Computed values

r2SCAN+rVV10 predicts that KHgBi (P-6m2) has a formation enthalpy of -0.3 eV per atom. vdW-DF-cx gives LuSI (Pmmn) a formation enthalpy of -1.8 eV per atom. r2SCAN+rVV10 predicts that TlVTeO5 (Cc) has a formation enthalpy of -1.7 eV per atom. r2SCAN+rVV10 gives Cs3KI4 (Pm-3m) a formation enthalpy of -1.7 eV per atom. DFT-r2SCAN gives LiMoIr8 (P4/m) a formation enthalpy of -0.1 eV per atom. DFT-r2SCAN predicts that SrPtIn2 (Cmcm) has a formation enthalpy of -0.8 eV per atom. DFT-r2SCAN predicts that Y2Ge3 (Immm) has a formation enthalpy of -0.8 eV per atom. DFT-r2SCAN gives HoHf3TaC5 (R3m) a formation enthalpy of -0.9 eV per atom. r2SCAN+rVV10 predicts that TlFe2S3 (Cmcm) (ISPIN = 1) has a formation enthalpy of -0.3 eV per atom. DFT-r2SCAN gives RhSn2 (I4/mcm) a formation enthalpy of -0.4 eV per atom. rev-vdW-DF2 gives PbSn2I6 (R-3m) a formation enthalpy of -0.6 eV per atom. DFT-r2SCAN gives Nb2VSnH (Ama2) a formation enthalpy of -0.2 eV per atom. DFT-r2SCAN gives K2PtAs2 (Cmcm) a formation enthalpy of -0.6 eV per atom. DFT-r2SCAN gives AlTiO3(OH) (Pm) a formation enthalpy of -2.8 eV per atom. DFT-PBE predicts that Ta2W5Ru (Fmmm) has a formation enthalpy of -0.1 eV per atom. r2SCAN+D4 gives ScPS4 (P-1) a formation enthalpy of -1.1 eV per atom.